{"formula": "baddeleyite-type hafnium dioxide", "case": "La_Hf, overall spin moment 3 μB when the defect charge is +2, 2 μB when it is +1", "xc": "HSE06", "remark": "the same atoms are lower as another defect; from an extrapolated curve; such values missed their lab check", "relaxation energy (charge +2, from the geometry of charge +1) [eV]": 1.03, "Huang Rhys factor (charge +2, from the geometry of charge +1)": 33}
{"formula": "gas-phase reaction MgCp(NCO) → MgCp + NCO", "xc": "r²SCAN-D4//PBE0-D3(BJ)", "remark": "not checked against measurements", "bond dissociation enthalpy at 298 K [kJ/mol]": 456.0}
{"formula": "ionizing electron–Mo(CO)4(NH3) collision in the gas phase that yields the Mo(CO)3(NH3) cation, a neutral CO fragment and 2 free electrons", "xc": "ωB97M-V//ωB97X-D3(BJ)", "remark": "not checked against measurements; far from the other functionals", "thermochemical threshold energy at 0 K [eV]": 8.34}
{"formula": "zinc blende gallium(III) arsenide", "case": "N_As, charge q = 0, n_def = 1×10²⁰ cm⁻³", "xc": "PBEsol (partly with r²SCAN force constants) + T-matrix and Boltzmann transport", "remark": "the same calculation in r2SCAN missed its lab check", "lattice thermal conductivity at 300 K (with only the defect's mass change) [W/(m K)]": 31.4, "lattice thermal conductivity at 300 K (with only the defect's force-constant change) [W/(m K)]": 29.1}
{"formula": "amorphous In-Zn-O with In:Zn = 1:3", "case": "O atom (bonded to 2 In and 2 Zn; 3.41 Å from the defect) at an O vacancy (charge +2; the missing O was bonded to 4 In; nearest metals In at 2.2 Å, In at 2.5 Å, In at 2.6 Å, In at 2.6 Å and Zn at 2.9 Å)", "xc": "LAK on r²SCAN geometries", "remark": "such values missed their lab check; a learned potential made the glass", "quadrupole coupling C_Q of ¹⁷O [MHz]": -2.82}
{"formula": "O3≡Si• center with its central Si replaced by Sb near the polar-face 4H-SiC/SiO2 interface", "case": "4.6 Å into a-SiO2 from interface 1, SiO2/4H-SiC(0001) (Si face)", "xc": "r²SCAN", "remark": "one site in one model; not checked against measurements", "passivation reaction energy (negative if exothermic) exchanging atoms with rhombohedral Sb and Si (Fermi level at mid-gap of 4H-SiC) [eV]": 1.48}
{"formula": "an isolated pair of neutral C and Te atoms", "case": "lowest electronic state found", "xc": "scalar-relativistic r²SCAN", "highest occupied orbital energy (1 Å apart) [eV]": -2.91, "highest occupied orbital energy (1.1 Å apart) [eV]": -3.75, "highest occupied orbital energy (1.2 Å apart) [eV]": -4.42, "highest occupied orbital energy (1.3 Å apart) [eV]": -4.95, "highest occupied orbital energy (1.4 Å apart) [eV]": -5.39, "highest occupied orbital energy (1.5 Å apart) [eV]": -5.77}
{"formula": "gaseous tantalum pentaiodide (TaI5)", "case": "Ta atom (bonded to 5 I), free gas-phase molecule", "xc": "r²SCAN ΔSCF on r²SCAN+rVV10 geometries", "remark": "its lab check passed, but lacked some of these elements; less sure for a transition metal in a compound", "core-level Ta 4f7/2 binding-energy shift (relative to Ta bonded to 5 Cl in gaseous TaCl5) [eV]": -1.60, "initial-state part of the Ta 4f7/2 shift (relative to Ta bonded to 5 Cl in gaseous TaCl5) [eV]": -0.70, "final-state (screening) part of the Ta 4f7/2 shift (relative to Ta bonded to 5 Cl in gaseous TaCl5) [eV]": -0.90}
{"formula": "fluorosilicate glass (SiOF) with 7% F (modelled as Si36F8O68)", "case": "one Xe atom, at one cell's bottleneck, in a ring of 11 Si and 11 O atoms, centred 1.55 Å from the nearest atom of the undisturbed glass, closest contact Xe to F 2.80 Å", "xc": "r²SCAN+rVV10", "remark": "not checked against measurements; the glass is a bond-switching model", "barrier to permeation (highest point of the easiest path through the glass, relative to the free gas) [eV]": 2.12, "barrier to diffusion (highest point of the easiest path through the glass, relative to the lowest site) [eV]": 2.39, "zero-point correction to the barrier to permeation [eV]": 0.01}
{"formula": "Si3Ge (P-4m2) with C on 12.5% of the Ge sites (1.5×10²¹ cm⁻³)", "case": "ordered alloy, periodic array of neutral dopants, at the undoped r2SCAN lattice", "xc": "r²SCAN", "remark": "not checked against measurements", "mean linear lattice strain if the cell were freed [%]": -1.355, "lattice strain along c if the cell were freed [%]": -1.412, "lattice strain perpendicular to c if the cell were freed [%]": -1.327, "linear lattice strain per dopant density [Å³]": -8.99, "calculated change in the band gap from the dopants' lattice strain alone [eV]": -0.086}
{"formula": "t-ZrO2:Co (P42/nmc) with 6.25% Co on the cation sublattice and 3.12% charge-compensating V_O on the O sublattice", "case": "fully relaxed, single Zr30Co2O62 SQS", "xc": "HSE06", "remark": "not checked against measurements", "mean optical permittivity": 4.66}
{"formula": "wurtzite AlN doped with Hf (6.25% of cation sites), charge-compensated by cation vacancies (2.08% of cation sites)", "case": "(0001) epitaxial film, +2% biaxial strain, alloy modeled by one Al44Hf3N48 SQS", "xc": "HSE06 on r²SCAN+rVV10 geometries", "remark": "this method missed its lab check", "calculated band gap (counting any defect levels) [eV]": 3.81}
{"formula": "antipolar Pbca-Hf0.5Zr0.5O2 with 12.5% of the host cations replaced by boron and 3.12% of the oxygen sites left vacant to compensate", "case": "fully relaxed, single Hf14Zr14B4O62 SQS", "xc": "r²SCAN+rVV10", "volume per cation site [Å³]": 33.21}
{"formula": "t-ZrO2:Sb (P42/nmc) with 18.8% Sb on the cation sublattice and 4.69% charge-compensating V_O on the O sublattice", "case": "fully relaxed, single Zr26Sb6O61 SQS", "xc": "PBEsol", "remark": "not checked against measurements; the tetragonal cell is distorted, and is tetragonal only on average", "mean optical permittivity": 5.85}
{"formula": "perovskite SrTiO3 with 6 Sn for Ti in 8 formula units", "case": "one quasi-random cell, stress-free, space group P21, pseudocubic axes a ≤ b ≤ c", "xc": "PBEsol on r²SCAN+rVV10 geometries", "remark": "this method missed its lab check", "optical permittivity along a": 4.61, "optical permittivity along b": 4.67, "optical permittivity along c": 4.68}
{"formula": "H loss from adsorbed MoO2(NH) to give MoO2N* and H* on β-Mo2N(001) with Mo/N termination", "xc": "harmonic transition-state theory on RPBE//rev-vdW-DF2", "log10 of the forward rate constant in s⁻¹ (200 °C)": 1.2, "log10 of the forward rate constant in s⁻¹ (300 °C)": 3.3, "log10 of the forward rate constant in s⁻¹ (400 °C)": 4.8, "log10 of the backward rate constant in s⁻¹ (300 °C, per site at unit coverages)": 3.3}
{"formula": "gaseous Zr(CF3)Cl3", "case": "name: trichloro(trifluoromethyl)zirconium", "xc": "r²SCAN-D4//ωB97X-D3(BJ)", "remark": "not checked against measurements", "vertical ionization energy [eV]": 10.65, "adiabatic ionization energy (the cation is rearranged) [eV]": 9.38, "vertical electron affinity [eV]": 1.35, "adiabatic electron affinity [eV]": 1.92, "anion vertical detachment energy [eV]": 2.38}
{"formula": "bixbyite indium sesquioxide", "sg": "Ia-3", "case": "Vac_In, charge +2, spin 3/2, on the In site with 6 O at a mean 2.19 Å, about C2 symmetry, nucleus: In with 6 O at 2.12 to 2.47 Å, 4.16 Å from the atom with the most spin, mean of 2 alike", "xc": "r²SCAN on HSE06 geometries", "remark": "a lower, rearranged state exists; the state is in doubt; the ground state is unsure", "quadrupole coupling eQVzz/h of ¹¹⁵In [MHz]": 196, "net spin on the atom (in its Voronoi cell) [electrons]": -0.001}
{"formula": "surface reaction HI(ads) → H(ads) + I(ads) on Mo(110)", "xc": "optB88-vdW//rev-vdW-DF2", "remark": "not checked against measurements", "reaction energy (each species adsorbed separately) [eV]": -2.44}
{"formula": "reaction CHFBrI(g) + e⁻ → CHFBr⁺(g) + I(g) + 2e⁻", "xc": "B2GP-PLYP-D3(BJ)//ωB97X-D3(BJ)", "remark": "this method's mean absolute error is over its lab check's limit", "thermochemical threshold energy at 0 K [eV]": 10.34}
{"formula": "hydrogenated amorphous silicon carbonitride (SiCN:H) with 39% H (modelled as Si36N22C28H54)", "case": "reaction Si-N + H2 → Si-H + H-N of one molecule with one Si-N bond, at one 1.78 Å bond picked as typical, with the attacked Si bonded to 3 N and 1 C, and the leaving N to 3 Si at angles of 120° and 125° to the bond, with the molecule beside it, before it reacts", "xc": "r²SCAN+rVV10", "remark": "the glass is a bond-switching model", "distance from the attacked Si to the leaving N [Å]": 1.78, "distance from the attacked Si to the molecule's attacking H [Å]": 4.86, "distance from the molecule's attacking H to the transferred H [Å]": 0.75, "distance from the leaving N to the transferred H [Å]": 4.60}
{"formula": "interstitial metal atom, Cd, in a-SiN:H with hydrogen concentration of 20 at.%", "case": "net charge +1, mean of per-cell minimum-energy sites", "xc": "r²SCAN", "remark": "the glass is a bond-switching model; the guest binds to a flaw of the glass in some cells", "Bader charge of Cd [e]": 0.68, "net spin moment [μB]": 1}
{"formula": "amorphous oxide with a metal composition of In:Ga:Zn = 5:1:6", "case": "O atom (bonded to 1 In, 1 Ga and 1 Zn; 3.62 Å from the defect) at interstitial H (charge -1; as a hydroxyl; nearest metals Zn at 2.3 Å, In at 2.6 Å, In at 2.8 Å, Zn at 2.9 Å and In at 2.9 Å)", "xc": "HSE06 on r²SCAN geometries", "remark": "such values missed their lab check; a learned potential made the glass; it may ionize in a larger cell; metals trap two of the electrons, and in HSE06 such forms are almost never as stable as charge +1", "quadrupole coupling C_Q of ¹⁷O [MHz]": 5.11}
{"formula": "reaction W(N(CH3)2)* → W* + N(CH3)2* on Si-terminated tetragonal WSi2(112)", "xc": "r²SCAN+rVV10//rev-vdW-DF2", "remark": "this method puts whole depositions too far uphill", "reaction energy (each species adsorbed separately) [eV]": 0.69}